With B2GP-PLYP-D3(BJ)//ωB97X-D3(BJ), we obtain for the gas-phase electron-impact dissociative ionization TeOF + e⁻ → O⁺ + TeF + 2e⁻ (remark: not checked against measurements) a thermodynamic threshold (T = 0 K) of 17.50 eV. Calculations on the reaction Hf(MeCp)2Me(OMe) → C14H19HfO* + H* (by C-H scission; Hf(MeCp)2Me(OMe) = methoxo(methyl)bis(methylcyclopentadienyl)hafnium) at a full inhibitor layer of aniline (bound by aniline → C6H6N* + ½ H2; 2.0 per nm²) on clean W(110) (1.48 nm² cell, gas at 10 Pa) with transition-state theory on optB88-vdW//r2SCAN+rVV10 (remark: not checked against measurements; assumes that the H is carried off; with estimated vibrations) yield a log10 of the net rate per site in s⁻¹ at 150 °C, ignoring competing reactions of 1.7, a log10 of the net rate per site in s⁻¹ at 250 °C, ignoring competing reactions of 0.5 and a log10 of the net rate per site in s⁻¹ at 350 °C, ignoring competing reactions of -0.2.